Calculated properties

## ordered Sc0.5Al0.5N (space group P3m1)
DFT-HSE06 results
calculated Eg (direct): 4.648 eV

## ordered Sn0.5Ge0.25Si0.25 (space group P-4m2), (001) plane strained biaxially by +3.6%
DFT (LDA) results
strain energy: 20.85 meV/atom
mean in-plane stress σ∥ (positive = tensile): 3.308 GPa